Simulation summary

rVV10 run on C6N4 [P21/c], at 2 GPa finished: lowest Γ-point phonon frequency excluding acoustic modes (imaginary reported as negative) = 54.90 cm^-1
rVV10 run on zirconium chloride [I-42m, #121], pressure: 2 GPa finished: lowest Γ-point phonon frequency excluding acoustic modes (imaginary reported as negative) = 88.61 cm^-1
DFT-PBEsol run on Ga2Sb [P6_3/mmc, #194], uniaxially strained by +2.4% along [0001] finished: lowest Γ-point phonon frequency excluding acoustic modes (imaginary reported as negative) = -35.96 cm^-1
DFT-PBEsol run on MgZr3 [I4/mmm, #139] finished: lowest Γ-point phonon frequency excluding acoustic modes (imaginary reported as negative) = 109.7 cm^-1, basal-plane resistivity due to electron-phonon scattering at 300 K = 49.07 μΩ-cm, phonon-induced electrical resistivity in the c direction at 300 K = 55.88 μΩ-cm, electron-phonon coupling strength λ = 0.272, electronic MFP λ_e (T = 300 K) = 5.071 nm
SOGGA11 run on KAlGeO4 [I-4, #82], at the lattice parameters of KAlSiO4 finished: lowest Γ-point phonon frequency excluding acoustic modes (imaginary reported as negative) = 95.83 cm^-1
DFT-r2SCAN run on SrCaZnAs2 [Cmc2_1, #36], biaxial ε_∥ = -0.8%, (100) plane finished: lowest Γ-point phonon frequency excluding acoustic modes (imaginary reported as negative) = 78.41 cm^-1
DFT-PBEsol run on kesterite AZTS, pressure: 4 GPa finished: lowest Γ-point phonon frequency excluding acoustic modes (imaginary reported as negative) = 10.76 cm^-1
r2SCAN+D3(BJ) run on VReS3Te [P3m1, #156] (remark: doubtful: a missing or small moment may come from starting with too little spin, or none) finished: lowest Γ-point phonon frequency excluding acoustic modes (imaginary reported as negative) = 37.08 cm^-1
DFT-r2SCAN run on KBrCl2 [P6_3/mmc, #194], at the lattice parameters of RbBrCl2 finished: lowest Γ-point phonon frequency excluding acoustic modes (imaginary reported as negative) = 11.26 cm^-1, mean clamped-ion dielectric constant = 2.329, static refractive index n(0) averaged over directions = 1.526, n_e − n_o = 0.497
DFT-PBEsol run on Sr2MgSb2 [Cmc21], -1.6% uniaxial strain along [001] finished: lowest Γ-point phonon frequency excluding acoustic modes (imaginary reported as negative) = 59.69 cm^-1
PET-OMat-S (machine-learned potential) run on Hf2Sn [P6_3/mmc, #194] finished: lowest Γ-point phonon frequency excluding acoustic modes (imaginary reported as negative) = 43.67 cm^-1
DFT-r2SCAN run on Cd2Sn2PAs3 [C2, #5] finished: lowest Γ-point phonon frequency excluding acoustic modes (imaginary reported as negative) = 47.45 cm^-1
GFN1-xTB (tight binding) run on Ga4P2AsSb [I-4, #82] finished: lowest Γ-point phonon frequency excluding acoustic modes (imaginary reported as negative) = 60.15 cm^-1
DFT-PBEsol run on nickel monosilicide [Pmmn, #59] finished: lowest Γ-point phonon frequency excluding acoustic modes (imaginary reported as negative) = 181.6 cm^-1
PET-OMat-S (machine-learned potential) run on CuMoO4-III [P-1], -4.5% biaxial strain in the (010) plane, other dimensions held (remark: not the ground state) finished: lowest Γ-point phonon frequency excluding acoustic modes (imaginary reported as negative) = 102.0 cm^-1
DFT-PBEsol run on Al2BiSbTe4 [P2/m], on the lattice of Al2BiAsTe4 finished: lowest Γ-point phonon frequency excluding acoustic modes (imaginary reported as negative) = 26.11 cm^-1